Simulation summary

crystal & symmetry & system & functional & remark & electron band mass [m_e] \\
\hline
K2PbSn2Se4 & C2/m & - & r²SCAN & - & 0.29 \\
ordered ZnSe0.5Te0.5 & Cm & - & SG4 & - & 0.08 \\
HgTeCl & P-1 & atomically thin sheet, thickness of 2 layers & r²SCAN+D3(BJ)+SOC & - & 0.28 \\
SnPb7S2Se4Te2 & I4/mmm & - & HSE06 & - & 0.14 \\
Y2ScN3 & Immm & - & r²SCAN+SOC & doubtful & 0.22 \\
CaTl2Br4 & C2/m & - & GGA-PBEsol & - & 0.51 \\
CaBiS2Cl & C2/m & - & GGA-PBEsol & - & 0.36 \\
NbSe2IBr & P-1 & atomically thin sheet, thickness of 2 layers & HSE06+D3(BJ) & - & 1.04 \\
LiAlSiGeO6 & P2 & - & HLE16 & - & 0.67 \\
Ga3TeSeS & Cm & - & r²SCAN+D3(BJ) & doubtful & 0.36 \\
Au3VSe4 & P-43m & - & SCAN+rVV10 & - & 0.54 \\
LaAg3Sb2 & P-3m1 & - & HISS & doubtful: the gap is so narrow that the bands may be inverted & 0.11 \\